Computed values

With PBE, we obtain for TaNb$_{3}$ [Fm$\bar{3}$m] (remark: without LO-TO splitting) a top zone-centre optical mode of 204 1/cm.
With rSCAN, we obtain for the (100) surface plane of Al$_{3}$As$_{2}$Sb [I$\bar{4}$m2] (8.3 Å thick film) an EA of 4.21 eV.
With PBE, we obtain for the (11$\bar{2}$0) surface plane of CuPt-ordered Ga$_{2}$PAs (8.0 Å thick film) a surface energy of 0.62 J/m2.
With r2SCAN, we obtain for a neutral O interstitial in FeNi3B4 [Pm] (32-atom cell) a density of states N(E) averaged over approximately E$_{F}$ ± 0.4 eV of 0.345 states/eV per atom, a spin polarisation near the Fermi level of -2.54 %, a M$_{tot}$ per cell of 5.023 μ_B and a maximum atom-resolved spin moment of 1.460 μ_B.
Calculations on the (110) surface plane of GeSiO$_{4}$ [I4$_{1}$md] (4.3 Å thick film) with PBEsol yield an average nearest-neighbor distance of 1.743 Å, a geometric slab thickness excluding atomic radii of 4.014 Å and a separation of the closest pair of atoms of 1.705 Å.
With PBEsol, we obtain for In2Al4P3As3 [Cm] a formation enthalpy of -0.40 eV per atom.
Calculations on the (11-20) surface of Al3PAs2 [P3m1] (4.0 Å film) with PBE yield a surface energy of 0.60 J/m2.
Calculations on Zn$_{7}$CdS$_{4}$Se$_{3}$Te [Pm] with PBE yield a hole effective mass (harmonic mean over directions) of 0.285 m_e and a mixing enthalpy with respect to Pm Cd$_{8}$S$_{4}$Se$_{3}$Te and Pm Zn$_{8}$S$_{4}$Se$_{3}$Te of 11.50 meV per atom.
Experiment gives WN (phase not stated) a work function of 5 eV. Calculations on the (10$\bar{1}$0) surface plane of tungsten mononitride [P6$_{3}$mc] (10.0 Å thick film) with PBE yield a workfunction of 4.81 eV.
Calculations on the (110) surface plane of Fe$_{4}$Ni$_{3}$ [C2/m] (3.9 Å thick film) with PBE yield a magnetic moment per atom of 1.90 μB per atom.
With PBEsol, we obtain for Mg$_{2}$PtSi [P6$_{3}$/mmc] a formation enthalpy of -0.65 eV per atom.
With r2SCAN, we obtain for ThCr2Si2-type BaRu2As2 [I4/mmm] a density of states N(E) averaged over approximately E$_{F}$ ± 0.2 eV of 0.348 states/eV per atom.
Calculations on As$_\text{Ge}$ (site 4 of 4) in SiGe [P1] (1-in-16 replacement) with PBEsol (remark: doubtful) yield a substitution energy of 0.49 eV.
Calculations on the (11$\bar{2}$0) surface plane of WC-type tantalum(III) nitride (10.3 Å thick film) with LDA (remark: doubtful: it includes the strain energy of another functional's geometry) yield a surface energy of 3.59 J/m2.
With LDA, we obtain for the (010) surface of Os2P2NCl [Pc] (16.8 Å film) a workfunction of 5.41 eV.
With GLLB-SC, we obtain for trihafnium tetranitride [Fd$\bar{3}$m] an electron effective mass of 0.36 m_e.
Calculations on ZrMoN$_{2}$ [P3m1] (at a (0001) biaxial strain of -0.5%, indices referred to the ordered structure's axes) with PBEsol yield a density of states N(E) averaged over approximately E$_{F}$ ± 0.4 eV of 0.488 states/eV per atom.
With LDA, we obtain for a (001) film of AuNiSn (about 12 Å thick, with lead in place of the outermost tin) a workfunction of 4.38 eV.
Calculations on a sheet of 1T-SnSe2 [P-3m1] (1 layer) with PET-OMat-S+D3(BJ) (machine-learned potential) yield a formation enthalpy of -0.29 eV per atom.
With PBEsol, we obtain for AuSbTe2 [R3m] a lattice constant a of 4.145 Å, a unit cell dimension c of 21.28 Å, a density of 9.029 g cm⁻³, an average nearest-neighbor distance of 2.870 Å and a separation of the closest pair of atoms of 2.785 Å.
Calculations on Hg$_\text{Se}$[0] in Hg$_{2}$SeS [P$\bar{4}$m2] (32-atom host supercell) with LDA yield an average outward breathing displacement of the defect's nearest neighbours of -0.013 Å and a largest atomic shift in the host crystal of 0.808 Å.
With PBE, we obtain for InAl$_{2}$P$_{2}$As [P3m1] a hole effective mass (harmonic mean over directions) of 0.230 m_e.
Calculations on In2GaAlSb3As [Pm] with PET-OMAD-S (machine-learned potential) yield a B$_{0}$ of 48 GPa.
Calculations on In$_\text{Al}$[0] in InGa$_{2}$AlO$_{6}$ [R3] (40-atom host supercell) with HSE06@PBE yield a theoretical widest band gap in the vicinity of the Fermi level of 4.252 eV and a theoretical energy gap between occupied and unoccupied states of 4.252 eV.